When a (10-10)-oriented DyLuCu2O4 surface [P-3m1] is calculated with band alignment (HSE06, as a correction to r2SCAN+rVV10) (remark: 4f levels left out), the HSE06 limiting barrier height for carriers from GaAs is 0.48 eV, the hole barrier height Φh from GaAs (HSE06, most stable facet) is 0.48 eV and the HSE06 conduction band offset relative to GaAs for the most stable surface is 2.00 eV.